Computed values

Compound, Symmetry, System, Method, Remark, Result
Pb13Ga2Y5, "Pm, #6", NM calculation, DFT-r2SCAN, -, mean atomic volume 27.5 Å3/atom
B1 CdS, -, (311) surface plane, DFT-r2SCAN, -, surface formation energy 0.51 J/m2
half-Heusler NiTiGe, -, -, DFT-PBEsol, -, mean atomic volume 14.6 Å3/atom
PtFe3, "Immm, #71", (012) surface plane, DFT-r2SCAN, -, E_vac − E_F 4.08 eV
InMg6NaS8, "Fm-3m, #225", -, DFT-r2SCAN, -, ΔH_f -1.51 eV/atom
RuTeSe, "P2_13, #198", -, DFT-HSE06, -, computed E_g (direct) 1.50 eV; crystal density 8.70 g cm⁻³; energy above the convex hull of competing phases 13 meV atom⁻¹
K8SnSb4, Fd-3m, -, DFT-HSE06, -, computed E_gap 0.83 eV
GaGe2AsTe6, "R3, #146", "temperature: 600, bands: hse06, carriers: holes, doping: 19", phonons at Γ and the response to a field (r2SCAN+rVV10), -, static relative permittivity supplied to AMSET 34.1; effective polar phonon energy 16 meV
GaZn2Cu3, "P2/c, #13", -, G0W0 from r2SCAN, -, inelastic lifetime τ of 2 eV electrons in the G0W0 approximation 22.6 fs; G0W0 electron inelastic mean free path at 2 eV 20.3 nm; G0W0 electron inelastic mean free path at 5 eV 4.7 nm; hot-hole lifetime at 2 eV (G0W0) 15.3 fs; G0W0 hole inelastic mean free path at 2 eV 8.7 nm
Fe2NaAs2, "I4/mmm, #139", -, DFT-r2SCAN, -, ΔH_f -0.30 eV/atom
Cs2LiAsO3, P21/m, -, DFT-r2SCAN, -, ΔH_f -1.77 eV/atom
RuRh3, R-3m, spin-orbit: if heavy, DFT-r2SCAN, -, "α²F-weighted log-average phonon energy from r2SCAN, including any correction for SOC 21.3 meV; clean-limit λ_L (r2SCAN, SOC-corrected where applicable) 27 nm; ξ_0 (clean limit, r2SCAN + any SOC correction) 440 nm; spread of the SC gap Δ(k) over the FS (r2SCAN, incl. any SOC correction) 53 %; r2SCAN λ⟨ω²⟩ with spin-orbit correction where applied 231 meV²"
TiCoTe, "F-43m, #216", -, DFT-r2SCAN, the magnetic order is undecided, maximum local magnetic moment 0.46 Bohr magnetons; magnetic polarization J 0.14 T; magnitude of the spin polarisation of the Fermi-level density of states 42 %; FM stabilisation energy against the most favourable competing order 2 meV per magnetic atom
BaZn2As2O8, "R-3, #148", -, DFT-HSE06, -, computed E_g (direct) 4.79 eV
BeYSi, "P6_3/mmc, #194", (10-14) surface plane, DFT-PBEsol, -, E_vac − E_F 3.83 eV
Ga3VSb4, "P-43m, #215", -, r2SCAN+rVV10, -, maximum local magnetic moment 2.07 Bohr magnetons; magnetic polarization J 0.00 T; FM stabilisation energy against the most favourable competing order -28 meV per magnetic atom